Computed values

r²SCAN predicts that the 99Ru Mössbauer spectrum of FeRuPtAl (space group F-43m) has a δ(Ru) relative to metallic Ru of -0.46 mm/s and a Ru quadrupole coupling constant of 0.00 mm/s.
r²SCAN predicts that the Mössbauer hyperfine parameters of 99Ru in Zr₆RuIn (space group R3̄) has a δ(Ru) relative to metallic Ru of 0.18 mm/s, a Ru quadrupole coupling constant of -0.06 mm/s, an electric field gradient Vzz at Ru of -0.72 ×10²¹ V/m² and an EFG asymmetry (Ru) of 0.00.